Simulation summary

Crystal; Space group; Case; Functional; Surface formation energy [J/m^2]
Sn2BeMgAs4 (101); I-4; -; r²SCAN+rVV10; 0.80
Li3Zn3Ti6O16; P21; (001) surface; r2SCAN meta-GGA; 0.96
Rb2Te3; Pnma; (201) surface; r2SCAN meta-GGA; 0.15
In4NiSr (150); Cmcm; without spin polarization; DFT (PBEsol); 0.84